Simulation summary

## VRu intermetallic, (110) film, ca. 13 Å thick, outermost ruthenium exchanged for cobalt
PBEsol results
work function: 4.35 eV

## hexagonal TiPo (space group P63/mmc, No. 194), (11-20) surface, 9.3 Å slab
LDA results
work function: 3.80 eV

## tetragonal La2ScZn intermetallic (space group P4mm, No. 99), (1 1 0) surface, 10.0 Å slab
r2SCAN+SOC results
work function: 2.95 eV

## Co2GaAl (space group Fm-3m), (110) surface, 6.0 Å film
HSE06 results
remark: doubtful: the cells may be in different spin or electronic states, so their differences needn't come from the stated change
work function: 4.65 eV

## Rh8Pt intermetallic, (110) film, roughly 11 Å in thickness, a {100} face of the cubic parent, outermost rhodium substituted with gold
PBEsol results
work function: 5.38 eV

## monoclinic Pb6S2SeTe3 (space group C2/m, No. 12), (0 1 0) surface, 6.6 Å slab
r2SCAN+rVV10 results
remark: doubtful
work function: 4.38 eV

## tetragonal strontium copper silicide (SrCu2Si2) (space group I4/mmm, No. 139), (1 0 0) surface, 8.3 Å slab
PBEsol results
work function: 3.89 eV

## Cu7Zn2 (space group P-62m), (10-10) surface, 12.0 Å film
HSE06 results
remark: doubtful
work function: 4.48 eV

## trigonal MgIn6Sn2 intermetallic (space group P-3m1, No. 164), (0001) surface, 9.9 Å slab
HSE06 results
work function: 3.73 eV

## cubic Y2CuGa intermetallic (space group Fm-3m, No. 225), (1 1 0) surface, 7.4 Å slab
r²SCAN results
work function: 3.68 eV

## Hf3PTe3 (space group P21/m), (010) surface, 9.6 Å film
PBEsol results
work function: 4.24 eV

## NpS (space group Fm-3m), (001) surface, 5.4 Å film
PBEsol+SOC results
work function: 3.00 eV

## hexagonal niobium molybdenum silicide (NbMoSi) (space group P-62m, No. 189), (10-10) surface, 6.0 Å slab
TASK results
work function: 3.95 eV

## orthorhombic Ta3Al intermetallic (space group Cmcm, No. 63), (0 1 0) surface, 4.7 Å slab
HISS+SOC results
work function: 4.59 eV

## Sr3Ti2O6 (space group I4/mmm), (101) surface, 3.8 Å film
r²SCAN results
work function: 2.75 eV

## orthorhombic VIr5 intermetallic (space group Cmmm, No. 65), (1 0 0) surface, 7.6 Å slab
HISS results
work function: 5.41 eV